Q: What does r²SCAN+rVV10 give for a freestanding HfO2 membrane with (011) faces and 8 cation layers, derived from the monoclinic P21/c polymorph (with 3 NH3 taken up on each face per 37 Å² cell) (remark: not checked against measurements; sensitive to the arrangement of H)?
A: The mean Bader charge of the cations in cation layer 7 from the higher-vacuum-level face is 2.65 e and the mean Bader charge of the cations in cation layer 8 from the higher-vacuum-level face is 2.63 e.

Task: estimate the r²SCAN+rVV10 result for a free-standing (011) film of 8 cation layers cut from polar orthorhombic (Pca21) Hf0.5Zr0.5O2 (polar axis c, Hf and Zr in alternate planes, with 3 × (O replaced by 2 F) on each face per 37 Å² cell) (remark: not checked against measurements).
Answer: mean Bader charge of the cations in cation layer 7 from the face the polarization points toward 2.71 e and mean Bader charge of the cations in cation layer 8 from the face the polarization points toward 2.76 e